HISS run on interstitial H near SiO2 on Si-strained Si0.5Ge0.5(001), depth of 5.4 Å in amorphous SiO2 from interface 1, 1 O neighbor(s) in charge state +1, 1 Si neighbor(s) in charge state -1 (remark: one site in one model; its depth differs with its charge; the same calculation in HSE06 missed its lab check) finished: transition level above valence band of Si0.5Ge0.5 (+1/-1) = 0.62 eV